According to PET-MAD-S 1.6 (machine-learned potential), rhombohedral In7Te10 [R32] (biaxially strained by +2.4% in the (11-20) plane) has a strain energy of 4.691 meV per atom and an average of the two in-plane principal stresses (tension taken as positive) of 0.792 GPa.
At the GGA-PBEsol level, monoclinic Sc5Ga2N7 [C2/m] shows a formation energy of -1.51 eV atom⁻¹.
At the PET-MAD-S 1.6 (machine-learned potential) level, hexagonal BaSrPt10 [P6/mmm] (biaxially strained by -2% in the (0001) plane) shows an atomic volume of 18.5 Å³/atom.
According to GGA-PBE, InGaSe2 [R3m] (on the lattice of InGaS2) has a theoretical minimum direct band gap of 0.996 eV.
According to GFN1-xTB (tight binding), tetragonal Al3P2As [I-4m2] has a compression modulus of 69 GPa.
According to SevenNet-l3i5 (machine-learned potential), cubic Pt3Zn [Pm-3m] (in the Ag3Zn lattice) (remark: without LO-TO splitting) has a top zone-centre optical mode of 100 cm⁻¹.
At the GGA-PBEsol level, GeSiO4 [Cmmm] (+3% uniaxial strain along [010]) (remark: without LO-TO splitting) shows a top zone-centre optical mode of 843 cm⁻¹.
At the LDA level, antiperovskite Sc3AlC [Pm-3m] (remark: doubtful) shows a DOS within ~0.2 eV of E_F of 0.227 states/eV per atom.
At the PET-OMat-S (machine-learned potential) level, orthorhombic In2GaAs3 [Imm2] shows a compression modulus of 53 GPa.
According to GGA-PBEsol, orthorhombic Cr2OSI2 [Pmm2] has a largest on-site spin moment of 3.357 Bohr magnetons.
At the r²SCAN level, hcp Cu [P63/mmc] (remark: without LO-TO splitting) shows a top zone-centre optical mode of 255 cm⁻¹.
At the GGA-PBEsol level, LuYAl2O6 [P4/mmm] (on the lattice of LaYAl2O6) shows a theoretical minimum direct band gap of 3.508 eV.